First-principles data

Compound  Space group  System  Functional  Remark  Result  lab value
ZrGe  Pnma  -  MACE-MPA-0 (machine-learned potential)  -  mean atomic volume 18.9 Å3/atom  -
t-hafnium dioxide (100)  -  film thickness 3.6 Å  r2SCAN+D3(BJ)-ATM  -  γ_surf 1.23 J m-2  -
TiTaSi₂ (010)  P6̄m2, #187  film thickness 5.8 Å  vdW-DF-cx  -  work function 3.12 eV  -
Ba2SrSi6N2O12  P3  -  WC  doubtful: it includes the strain energy of another functional's geometry  heat of formation -2.78 eV/atom  -
Sc₂AlN₃  P3̄m1, #164  neutral Al vacancy (VAl), 24-atom host supercell  GGA-PBEsol  doubtful  net spin magnetic moment per cell 0.333 Bohr magnetons; highest spin magnetic moment among all atomic sites 0.037 Bohr magnetons  -
Hg₂Sb₂Te₅  P3̄m1, #164  neutral F at an interstitial site (Fᵢ), 36-atom host supercell  LDA  -  density of electronic states g(E) within roughly 0.4 eV on either side of the Fermi level 0.342 states/eV per atom  -
Al₃P₂As (010)  Imm2, #44  film thickness 17.8 Å  WC  doubtful: it includes the strain energy of another functional's geometry  γ_surf 0.98 J m-2  -
LuBiAl₂O₆  R3, #146  Sn dopant on a Bi site (SnBi), 1 out of 4  GGA-PBE  -  substitution energy E_sub 0.44 eV  -
Al₂SiO₅  Pnnm, #58  Sn dopant on an Al site (SnAl) (6-fold site), 1 out of 8  r²SCAN  -  lattice parameter along the a axis 7.834 angstrom; unit cell dimension b 7.977 angstrom; lattice parameter c 5.733 angstrom; doped-site bond distance d_avg, averaged over the 6 nearest neighbours 2.186 angstrom; volume change per atom 4.910 %  -
In₅AlTe₆  -  ultrathin sheet  HSE06@PBE  doubtful  ionization potential (IP) 5.68 eV  -
SnCuO₂  P4mm, #99  ultrathin sheet, thickness 1 layer  PBE+D3(BJ)  doubtful  work function 5.17 eV  -
Ge₂SiC (100)  Pmn2₁, #31  film thickness 6.2 Å  LDA  -  density of electronic states g(E) within roughly 0.2 eV on either side of the Fermi level 0.212 states/eV per atom  -
ReAl6  Cmcm  -  GGA-PBE  -  lattice parameter along the a axis 7.632 angstrom; unit cell dimension b 6.629 angstrom; lattice parameter c 9.061 angstrom  -
La₄Al₃FeO₁₂  Im3̄m, #229  -  GGA-PBE  -  mean atomic volume 11.1 Å3/atom  -
ordered ZnS₀.₅Te₀.₅  P3m1, #156  -  GGA-PBEsol  -  computed band gap E_g 0.23 eV  ZnS0.5Te0.5 (alloy): band gap = 2.36 eV
YSc₂InAlN₅ (010)  Imm2, #44  film thickness 4.6 Å  GGA-PBEsol  -  γ_surf 0.98 J m-2  -
Cd₄SSeTe₂  R3m, #160  -  PET-OMat-S (machine-learned potential)  -  K_0 40 GPa  -
alpha-quartz germanium oxide (0001)  P3₂21, #154  film thickness 5.8 Å  GGA-PBE  -  average nearest-neighbour interatomic distance 1.711 angstrom; slab thickness between the outermost nuclei 5.108 angstrom; minimum nearest-neighbour distance 1.639 angstrom  -
Fe₂CoNi (110)  Pmmm, #47  film thickness 4.0 Å  GGA-PBEsol  -  γ_surf 2.42 J m-2  -
GaB3P4  P-43m  -  r²SCAN  -  computed band gap E_g 0.60 eV  -
TiTaRu₂ (110)  P4/mmm, #123  film thickness 8.8 Å  GGA-PBEsol  -  computed band gap E_g 0.00 eV  -
Ga4P3As  P-4m2  Pb substituting for Ga (next to 4 P), 1 in 16  LDA  -  lattice parameter along the a axis 3.889 angstrom; lattice parameter c 10.98 angstrom; doped-site bond distance d_avg, averaged over the 4 nearest neighbours 2.634 angstrom; volume change per atom 2.732 %  -
ordered SnS₀.₅Se₀.₅  Amm2, #38  ultrathin sheet, thickness 1 layer  HSE06@PBE  -  computed band gap E_g 1.58 eV  -
ordered CdS₀.₅Se₀.₅  P3m1, #156  neutral Se vacancy (VSe) (site 3 of 3), 36-atom host supercell, chemical potentials taken from the elemental phases  WC  doubtful: it includes the strain energy of another functional's geometry  defect formation enthalpy ΔH_f 2.45 eV  -